{"formula": "CH3OH* → CH2OH* + H* step on an Ru(0001) slab with 3.1 Me-amd per nm² already adsorbed", "case": "1.59 nm² cell, Me-amd: N,N'-dimethylacetamidinate", "xc": "rev-vdW-DF2", "remark": "this method missed its lab check on clean surfaces' barriers", "intrinsic activation energy of the surface step, from the adsorbed reactant [eV]": 0.79, "activation energy of the reverse reaction from the separately adsorbed products [eV]": 1.00, "energy of the activated complex relative to the reactant in the gas phase [eV]": 0.49}
{"formula": "ZrSiO4 (amorphous)", "case": "reaction Zr-O + NH3 → Zr-NH2 + H-O of one molecule with one Zr-O bond, lowest among the bonds of this kind examined", "xc": "rev-vdW-DF2 on r²SCAN+rVV10 geometries", "remark": "the same calculation in r2SCAN+rVV10 missed its lab check on reaction energies; a learned potential made the glass; the search is unsure in glasses with a metal; the attacked bond doesn't fully break", "overall reaction energy from the free gas molecule and guest-free glass to the product (negative if downhill) [eV]": -0.52}
{"formula": "Ir(111) with a quarter monolayer of O adsorbed at fcc hollows in a (2×2) pattern", "case": "W atom (in Cl3OW; bonded to O and 3 Cl, and to O and Ir of the surface) of reacted WOCl4 (split into Cl3OW (on Ir and O) and Cl (on Ir)), θ = 0.98 nm⁻²", "xc": "r²SCAN ΔSCF on r²SCAN+rVV10 geometries", "remark": "not checked against measurements; other products may be lower; less sure for a transition metal in a compound", "work-function-corrected W 4f7/2 binding-energy shift (φ of the adsorbate-free surface added) relative to W coordinated by O and 4 Cl in the free WOCl4 molecule [eV]": -3.61, "initial-state part of the W 4f7/2 shift (relative to W bonded to O and 4 Cl in gaseous WOCl4, after adding the adsorbate-free surface's work function) [eV]": -0.53, "final-state (screening) part of the W 4f7/2 shift (relative to W bonded to O and 4 Cl in gaseous WOCl4, after adding the adsorbate-free surface's work function) [eV]": -3.08}
{"formula": "amorphous In-Ga-Zn oxide (In:Ga:Zn = 5:1:3)", "case": "O atom (neighbours Zn at 2.02 Å (which has 4 O), In at 2.04 Å (4 O), Zn at 2.13 Å (4 O), In at 2.23 Å (6 O); 2.51 Å from the defect) at an O vacancy (charge +2; the missing O was bonded to 2 In and 2 Zn; nearest metals In at 2.1 Å, Zn at 2.2 Å, In at 2.6 Å, Zn at 2.8 Å and In at 3.4 Å)", "xc": "r²SCAN with half a core hole", "remark": "such values missed their lab check; a learned potential made the glass", "O K-edge onset energy relative to that of the same atom in the defect-free cell [eV]": -0.82, "O K-edge XAS centroid shift vs. the same atom in the defect-free structure [eV]": -0.47}
{"formula": "magnesium monoxide (MgO)", "case": "carbon atom occupying an oxygen lattice site (C(O)), total magnetization (μB): 1 for q = +5, 0 for q = +4", "xc": "DD-r²SCAN", "remark": "it has rearranged away from the named sites; one charge is never the lowest (negative U); an unsure charge correction", "charge-state transition level (+5/+4) referenced to the VBM [eV]": 1.15, "charge-state transition level (+5/+4) under the CBM [eV]": 7.47}
{"formula": "bare Pt(111)", "case": "ordered monolayer of the phosphonic acid C11H26NO3P (R-PO(OH)2 → RPO3H* + ½ H2, R = 11-aminoundecyl), 3.75 molecules per nm², 1 per cell", "xc": "rev-vdW-DF2", "number of gauche torsions along the tails, Ng [per cell]": 0, "average number of bonds anchoring the adsorbate to the surface [per molecule]": 2, "average distance from the adsorbate's O to the surface Pt atoms it is bonded to [angstrom]": 2.17}
{"formula": "a-InGaZnO4 (cooling rate 270 K/ps)", "case": "O atom (bonded to 1 In, 1 Ga and 2 Zn; 3.97 Å from the defect) at an O vacancy holding one H (charge -1; as H on metal; the missing O was bonded to 1 In, 1 Ga and 2 Zn; nearest metals Ga at 1.7 Å, Zn at 1.9 Å, In at 2.1 Å, Zn at 2.2 Å and Zn at 3.4 Å)", "xc": "r2SCAN", "remark": "such values missed their lab check; a learned potential made the glass; metals trap two of the electrons, and in HSE06 such forms are almost never as stable as charge +1", "NQCC C_Q for ¹⁷O [MHz]": -2.60, "quadrupolar asymmetry": 0.31}
{"formula": "zinc-blende GaAs", "sg": "F-43m", "case": "As on Ga's site next to Ga on As's site, charge +1, spin 1/2, about Cs symmetry, nucleus: As with 4 Ga at 2.45 to 2.46 Å, 3.97 Å from the atom with the most spin, mean of 2 alike", "xc": "r²SCAN on HSE06 geometries", "remark": "probably depends on the cell's size; sensitive to the k-mesh", "site spin magnetisation (Voronoi-cell integration) [electrons]": 0.020}
{"formula": "substitutional Ru (for Sc) at the Al3Sc/wurtzite-AlN (111)/(000-1) coincidence interface, AlN N-terminated", "case": "one solute atom per 1.16 nm², with AlN strained 3.2% and 3.2% to fit a 4:13 surface-cell match at 13.9° rotation", "xc": "r2SCAN", "remark": "not checked against measurements; an idealized interface, with no sites tried inside the AlN; the fracture surfaces are metastable; the conductor would break within itself first; includes a transfer of charge that parted faces wouldn't have", "energy change on moving a substitutional solute atom from bulk Al3Sc to the AlN fracture surface [eV]": 0.76}
{"formula": "MoF6 adsorbed on Mo(321) precovered with 5.4 CH3 per nm²", "case": "1.11 nm² cell", "xc": "r²SCAN+rVV10//rev-vdW-DF2", "remark": "the same calculation in rev-vdW-DF2 missed its lab check on clean surfaces; it may split as it lands", "adsorption energy ΔE_ads (exothermic negative) [eV]": -4.20}
{"formula": "amorphous In-Ga-Zn oxide (In:Ga:Zn = 1:4:1)", "case": "O atom (neighbours Ga at 1.87 Å (which has 3 O), Zn at 2.08 Å (4 O), In at 2.17 Å (5 O), Ga at 2.29 Å (5 O); 2.87 Å from the defect) at an O vacancy holding two H (charge 0; as two H on metals; the missing O was bonded to 3 Ga; nearest metals Ga at 2.1 Å, Ga at 2.3 Å, Ga at 2.9 Å, Zn at 3.0 Å and Ga at 3.2 Å)", "xc": "r2SCAN", "remark": "not checked against measurements; a learned potential made the glass; includes a lasting rearrangement of the glass; with the core hole its sign may differ", "initial-state ΔBE(O 1s) vs. the O mean in the defect-free film [eV]": 0.21, "O 1s binding energy shift in the initial-state approximation, relative to the same atom without the defect [eV]": 0.41}
{"formula": "a-ZrO2/a-Al2O3 stack", "case": "Al atom (bonded to 3 O at 1.86 to 1.90 Å and 1 Zr at 3.03 Å; 1.7 Å from the defect's centre; 1.7 Å into the amorphous Al2O3 from the interface) at an O vacancy (charge -1; spin moment 1 μB; 0.1 Å into the amorphous Al2O3 from the interface) in a stack", "xc": "HSE06 ΔSCF", "remark": "atoms' shifts narrowly missed their lab check; one small model of the interface; the mean of any spin-split line; the frozen core made Al's shifts 12% off in test molecules", "change in the same atom's Al 2p binding energy on introducing the defect [eV]": -1.57}
{"formula": "transition state of the gas-phase ligand exchange Mo(N(CH3)2)4 + AlH3 → MoH(N(CH3)2)3 + AlH2(N(CH3)2)", "case": "reaction step 1 of 2 on the singlet potential energy surface", "xc": "ωB97X-D3(BJ)", "aluminum–nitrogen distance for the bond that the reaction forms [angstrom]": 3.59, "bond order (Mayer) of the Al–N bond formed on going from reactants to products": 0.03}
{"formula": "gaseous ZnCl(Me-amd)", "case": "name: chloro(N,N'-dimethylacetamidinato)zinc", "xc": "binary-encounter-Bethe (BEB) theory on G0W0 levels//ωB97X-D3(BJ)", "remark": "this method missed its lab check", "maximum total electron-impact ionization cross section [Å²]": 20.9}
{"formula": "dangling bond on a Ge atom bound to three Si atoms in the vicinity of the unstrained Si0.75Ge0.25(001)–SiO2 interface", "case": "0.5 Å into the Si0.75Ge0.25 from interface 2, total charge 0, reaction: Ge• + H2 → Ge-H + H", "xc": "RPBE", "remark": "one path at one site in one model; the same calculation in HSE06 missed its lab check", "reaction energy for infinitely separated reactants and products [eV]": 1.50}
{"formula": "unpassivated germanium (100) in the p(2×2) tilted-dimer structure", "case": "N atom (bonded to 2 H and N, and to Ge of the surface) of intact adsorbed N2H4, θ = 0.78 nm⁻²", "xc": "r²SCAN on r²SCAN+rVV10 geometries", "ground-state Bader charge of N [e]": -0.89, "Bader charge on core-ionised N, counting the hole's positive charge [e]": -1.00, "Bader electrons gained by the adsorbate upon core-hole creation (overestimates the charge transfer)": 0.33}
{"formula": "vacuum-separated HfO2 (100) slab containing 6 cation planes and constructed from the antipolar orthorhombic structure (space group Pbca)", "case": "orientation given for a 10.0 × 5.2 × 5.0 Å bulk cell, each surface carrying 2 adsorbed NH3 per 26 Å²", "xc": "r²SCAN on r²SCAN+rVV10 geometries", "remark": "not checked against measurements; the bare film is only metastable", "binding energy per adsorbed NH3 relative to the pristine film (negative for favorable binding) [eV]": -1.285}
{"formula": "transition state of the gas-phase abstraction Ru(MeCp)2 + NH2 → Ru(cyclo[C(CH2)CHCHCHCH])(MeCp) + NH3", "case": "reaction path with spin multiplicity 2", "xc": "ωB97X-D3(BJ)", "unsigned imaginary frequency νi [cm-1]": 1833, "Hirshfeld partial charge summed over the first reactant's atoms [e]": 0.06, "spin density summed over the first reactant's atoms": 0.47}
{"formula": "SnF4(001)", "case": "top Sn atom (originally bonded to 6 F) carrying 2 acnac (the surface has 2 F fewer; acnac = 4-iminopent-2-en-2-olate), 1.65 nm² supercell", "xc": "r²SCAN+rVV10", "Bader charge of the Sn atom [e]": 2.56, "overall QTAIM (Bader) charge of the ligands [e]": -0.78, "Δz(Sn), outward positive [angstrom]": 2.45, "shortest bond distance from the Sn atom to the surface [angstrom]": 2.17, "number of remaining Sn–surface bonds": 2}
{"formula": "reaction Hf(CH3O)(MeCp)2(CH3)* → Hf(cyclo[C(CH2)CHCHCHCH])(CH3O)(MeCp)(CH3)* + H* on Hf/N-terminated HfN(100)", "xc": "optB88-vdW//rev-vdW-DF2", "remark": "this method puts whole depositions too far uphill; an adsorbate's ring lies on the surface, and has nearly left its metal", "ΔE_rxn (species adsorbed separately) [eV]": -1.28}
{"formula": "organosilicate glass (SiCOH) with CH2 as a quarter of its bridges (modelled as Si32C16O48H32)", "case": "reaction Si-C + HBr → Si-Br + H-C of one molecule with one Si-C bond, at one 1.84 Å bond picked as typical, with the attacked Si bonded to 3 O and 1 C, and the leaving C to 2 H and 2 Si at angles of 110°, 110° and 110° to the bond, before the molecule comes", "xc": "r²SCAN+rVV10", "remark": "the glass is a bond-switching model", "Bader charge on Si at the site of attack [e]": 3.15, "net Bader charge on the departing C [e]": -1.45}
{"formula": "the gas-phase dissociation HfCl3(SMe)⁺ → HfCl3 + SMe⁺ (rearranged)", "xc": "ωB97M-V//ωB97X-D3(BJ)", "remark": "not checked against measurements", "D(0 K) [eV]": 2.48}
{"formula": "OH- and NH-covered beta-phase Si3N4(0001) (6.0 and 6.0 per nm², respectively)", "case": "N atom (in C11H24N3Zr; bonded to 2 C and Zr; N-C 1.45 Å, N-Zr 2.11 Å) of reacted ZrCp(NMe2)3 (turned into C11H24N3Zr (with H from the slab, on O)), θ = 0.67 nm⁻²", "xc": "r²SCAN ΔSCF on r²SCAN+rVV10 geometries", "remark": "its lab check passed, but had no case like this; the surface is metastable, as it has a lower form; other products may be lower", "N 1s BE (vs. E_vac of the adsorbate-free surface, one-point calibration to experiment) [eV]": 402.59, "N 1s binding energy shift relative to the substrate peak [eV]": -0.24, "initial-state contribution to the N 1s core-level shift relative to the substrate peak [eV]": -0.51, "final-state contribution to the N 1s core-level shift relative to the substrate peak [eV]": 0.27}
{"formula": "clean GaN(10-10) surface", "case": "surface Ga atom (bonded to 3 N, and to C of the adsorbate; 0.1 Å above the adsorbate-free surface's top heavy atom) beside intact adsorbed Pt(MeCp)Me3, θ = 1.01 nm⁻²", "xc": "r²SCAN+rVV10", "remark": "partly dissociated, with a bond stretched by over 18%; at best metastable, as a reacted form is lower", "shortest Ga-N bond distance [angstrom]": 1.85, "longest Ga–N bond length [angstrom]": 1.99, "Ga(surface)-C(adsorbate) bond distance [angstrom]": 2.08}
{"formula": "amorphous Ga-Zn oxide (Ga:Zn = 1:5)", "case": "Zn atom (neighbours O at 1.88, 1.89 and 1.94 Å; nearest metal Zn at 2.80 Å; 2.35 Å from the defect) at an O vacancy (charge +2; the missing O was bonded to 1 Ga and 3 Zn; nearest metals Zn at 1.8 Å, Zn at 2.1 Å, Zn at 2.3 Å, Ga at 2.5 Å and Zn at 3.2 Å)", "xc": "r2SCAN", "remark": "not checked against measurements; a learned potential made the glass; without the cell's charged background, about 0.2 eV higher per unit of positive charge; with the core hole its sign may differ", "initial-state ΔBE(Zn 1s) vs. the Zn mean in the defect-free film [eV]": 1.16, "Zn 1s binding energy shift in the initial-state approximation, relative to the same atom without the defect [eV]": 1.14}
{"formula": "amorphous mixed oxide of indium, gallium and zinc in the atomic proportions 3:1:1", "case": "In atom (bonded to 6 O at 2.11 to 2.35 Å), undefected host, quenched structure no. 7", "xc": "LAK on r²SCAN geometries", "remark": "such values missed their lab check, which had only other elements; a learned potential made the glass", "¹¹⁵In quadrupolar coupling constant C_Q [MHz]": -133}
{"formula": "polar Pca2₁ HfO2 with cation-site fractions of 6.25% Al and 3.12% Mo", "case": "unstressed, one Hf29Al2MoO64 special quasi-random structure, single-domain, long axis labelled 1, positive 3 along the polarization relative to the fluorite parent phase", "xc": "r2SCAN", "remark": "not checked against measurements", "piezoelectric modulus e33 [C/m²]": -2.42, "piezoelectric modulus e31 [C/m²]": -4.05, "piezoelectric modulus e32 [C/m²]": -2.46, "piezoelectric modulus e15 [C/m²]": -0.75, "piezoelectric modulus e24 [C/m²]": 0.45}
{"formula": "encounter complex of Al(C2H5)3 and CH3C(O)OH in the gas-phase protolysis yielding Al(CH3C(O)O)(C2H5)2 and C2H6", "case": "calculated as a singlet", "xc": "ωB97X-D3(BJ)", "entropy minus the summed entropies of the isolated reactants, all at 1 bar and 298 K [J/(mol K)]": -176.5, "Hirshfeld partial charge summed over the first reactant's atoms [e]": -0.24}
{"formula": "zinc monoxide (ZnO)", "case": "pair made of a silver atom occupying a zinc lattice site and a silicon atom occupying a zinc lattice site (Ag(Zn)–Si(Zn)), charge +2, C1 symmetry, local vibrational mode: the 4th highest of 4, mostly of atoms other than the defect's Si", "xc": "r2SCAN", "remark": "its lab check passed, but had no case like this", "harmonic vibrational frequency [cm-1]": 775, "harmonic vibrational frequency with silicon-30 substituted for the defect's silicon-28 atom [cm-1]": 774}
{"formula": "ZnMgSe2", "sg": "P-4m2", "case": "tin atom occupying a zinc lattice site (Sn(Zn)), alloy with an ordered atomic arrangement", "xc": "HSE06", "upper limit of the stable charge-state range [e]": 2, "lowest stable charge state [e]": 0.00}
{"formula": "one In atom on free-standing pristine monolayer 1H-WSe2, at 6% biaxial tension", "case": "where it lands, in a periodic sheet of 81 atoms", "xc": "r²SCAN+rVV10", "remark": "the spin state depends on the k-mesh", "absolute HOMO level on the vacuum scale, atom side [eV]": -4.34, "bottom empty electronic level, measured from the vacuum level on the side where the atom sits [eV]": -4.24}
{"formula": "CH3CNCH3 adsorbed on Al/Cu-terminated η2-CuAl(001) (axes b < c < a)", "xc": "RPBE//rev-vdW-DF2", "remark": "the same calculation in rev-vdW-DF2 missed its lab check", "formation energy E_f with respect to gaseous CH4, NH3 and H2 [eV]": 3.12}